DFT results

Q: What does transition-state theory on rev-vdW-DF2//r2SCAN+rVV10 give for the reaction Ru(tmm)(CO)3 → C7H5O3Ru* + H* (by C-H scission; Ru(tmm)(CO)3 = tricarbonyl(trimethylenemethane)ruthenium) at a full inhibitor layer of 1-octanethiol (bound by OctSH → C8H17S* + ½ H2; 5.7 per nm²), less one molecule per cell, on clean Ru(0001) (cell footprint 1.57 nm², gas pressure set to 10 Pa) (remark: not checked against measurements; a higher saddle may lie on the way; from a constrained structure, not a true saddle; the inhibitors move aside, over an unknown barrier; the reference layer relaxed to a lower form; the top may be a constrained point on the way into the layer; with estimated vibrations)?
A: The log10 k_fwd (k_fwd in s⁻¹, adsorbed reactant) at 250 °C is -3.4.

Task: estimate the transition-state theory on ωB97M-V//r2SCAN+rVV10 result for the reaction MoO2Cl2 → MoO2Cl* + Cl* on amino-functionalized HfO2(001) (monoclinic phase, μ-NH2 coverage 3.8/nm², μ-OH coverage 3.8/nm²) (cell footprint 1.06 nm², gas pressure set to 10 Pa) (remark: r2SCAN+rVV10 missed its lab check on sticking probabilities; a lower path may exist; the slab has a lower form).
Answer: log10 k_fwd (k_fwd in s⁻¹, adsorbed reactant) at 250 °C 5.1

Task: estimate the transition-state theory on rev-vdW-DF2//r2SCAN+rVV10 result for the reaction Mo(PhEt)(PhEt·H)* + H2 → Mo(PhEt·H)(H2)* + PhEt (with the co-reactant's H-H bond parted) on amorphous SiO2 surface with an OH density of 4.1 nm⁻² and chemisorbed O-Mo(PhEt)(PhEt·H)* formed when Mo(PhEt)2 reacts at O-H* with H transferred to one ethylbenzene ligand (cell footprint 1.45 nm², gas pressure set to 10 Pa) (remark: not checked against measurements; a lower path may exist; one patch of a glass that a learned potential made; the precursor's own reaction is doubtful; the slab has a lower form).
Answer: log10 k_fwd (k_fwd in s⁻¹, adsorbed reactant) at 250 °C 1.2

Q: What does transition-state theory on optB88-vdW//r2SCAN+rVV10 give for the reaction Co(CO)3(NO) → Co(CO)2(NO)* + CO* at a full inhibitor layer of butanethiol (bound by BuSH → C4H9S* + ½ H2; 6.1 per nm²) on clean Cu(111) (cell footprint 1.48 nm², gas pressure set to 10 Pa) (remark: not checked against measurements; from a constrained structure, not a true saddle; the inhibitors move aside, over an unknown barrier; with estimated vibrations)?
A: The log10 k_fwd (k_fwd in s⁻¹, adsorbed reactant) at 250 °C is -25.2.

Q: What does transition-state theory on optB88-vdW//r2SCAN+rVV10 give for the reaction [C6H6N]* + Mo(cht)(CO)3 → [C6H6N]Mo(cht)(CO)2* + CO (Mo(cht)(CO)3 = tricarbonyl(cycloheptatriene)molybdenum) at a full inhibitor layer of aniline (bound by aniline → C6H6N* + ½ H2; 4.5 per nm²) on pristine TiN(100) (cell footprint 1.78 nm², gas pressure set to 10 Pa) (remark: not checked against measurements; from a constrained structure, not a true saddle; with estimated vibrations)?
A: The log10 k_fwd (k_fwd in s⁻¹, adsorbed reactant) at 250 °C is -39.1.

Q: What does transition-state theory on rev-vdW-DF2//r2SCAN+rVV10 give for the reaction N-H* + Ru(tmm)(CO)3 → N-Ru(CO)3(tmm·H)* (Ru(tmm)(CO)3 = tricarbonyl(trimethylenemethane)ruthenium) at a full inhibitor layer of octylphosphonic acid (bound by OctPO3H2 + NH2* → PC8H18O3* + NH3; 4.3 per nm²), less one molecule per cell, on amorphous Si3N4 film surface with NH2 and NH site densities of 4.3 and 4.3 nm⁻², respectively (cell footprint 1.16 nm², gas pressure set to 10 Pa) (remark: not checked against measurements; a lower path may exist; energies may be too low, as the slab itself rearranged; from a constrained structure, not a true saddle; its edge-sharing tetrahedra may be unusually reactive; one patch of a glass that a learned potential made; the reference layer relaxed to a lower form; the slab has a lower form; with estimated vibrations)?
A: The log10 k_fwd (k_fwd in s⁻¹, adsorbed reactant) at 250 °C is -43.7.

Q: What does transition-state theory on rev-vdW-DF2//r2SCAN+rVV10 give for the reaction Hf(NMe2)4 → Hf(NMe2)3* + NMe2* (Hf(NMe2)4 = tetrakis(dimethylamido)hafnium) at a full inhibitor layer of aniline (bound by aniline → C6H6N* + ½ H2; 3.5 per nm²) on (110)-oriented W with a (2×1) superstructure of O in threefold hollows (one O per two surface W atoms) (cell footprint 1.70 nm², gas pressure set to 10 Pa) (remark: not checked against measurements; from a constrained structure, not a true saddle; the inhibitors move aside, over an unknown barrier; with estimated vibrations)?
A: The log10 k_fwd (k_fwd in s⁻¹, adsorbed reactant) at 250 °C is -16.8.

Task: estimate the transition-state theory on HSE06-D3(BJ)//r2SCAN+rVV10 result for the reaction O-H* + Ru(cymene)(chd) → O-Ru(chd)(cymene·H)* (Ru(cymene)(chd) = (1,3-cyclohexadiene)(p-cymene)ruthenium) on amorphous Ta2O5 with 4.7 OH per 100 Å² of surface (cell footprint 1.27 nm², gas pressure set to 10 Pa) (remark: r2SCAN+rVV10 missed its lab check on sticking probabilities; a lower path may exist; one patch of a glass that a learned potential made; the slab has a lower form; with estimated vibrations).
Answer: log10 k_fwd (k_fwd in s⁻¹, adsorbed reactant) at 250 °C -4.0

Task: estimate the transition-state theory on HSE06-D3(BJ)//r2SCAN+rVV10 result for the reaction ZnEt2 → ZnEt* + Et* (ZnEt2 = diethylzinc) on amorphous Al2O3 with 7.2 OH per 100 Å² of surface (cell footprint 1.11 nm², gas pressure set to 10 Pa) (remark: r2SCAN+rVV10 missed its lab check on sticking probabilities; an approximate top, which may be no true saddle; one patch of a glass that a learned potential made; other bonds change too; the slab has a lower form; with estimated vibrations).
Answer: log10 k_fwd (k_fwd in s⁻¹, adsorbed reactant) at 250 °C 1.7

Task: estimate the transition-state theory on rev-vdW-DF2//r2SCAN+rVV10 result for the reaction [C6H17N2Si]* + Ru(tmm)(CO)3 → [C6H17N2Si]Ru(tmm)(CO)2* + CO (Ru(tmm)(CO)3 = tricarbonyl(trimethylenemethane)ruthenium) at a full inhibitor layer of bis(dimethylamino)dimethylsilane (bound by SiMe2(NMe2)2 → SiC6H17N2* + ½ H2; 2.0 per nm²) on bare Mo(110) (1.54 nm² cell, gas at 10 Pa) (remark: not checked against measurements; an upper limit; from a constrained structure, not a true saddle; the true top may be higher; with estimated vibrations).
Answer: log10 k_fwd (k_fwd in s⁻¹, adsorbed reactant) at 250 °C -6.2